Simulation summary

[PBEsol] tetragonal Pt8CeLa in No. 123, superlattice with 1/1 periodicity (remark: doubtful): refractive index at a wavelength of 589 nm = 3.725
[r2SCAN] hexagonal WReTe4 in No. 187, superlattice with 1/1 periodicity: electronic DOS in a window of about ±0.4 eV centered on the Fermi energy = 0.295 states/eV per atom, DOS spin polarization near EF = 53.60 %, maximum site-projected spin moment = 0.866 μ_B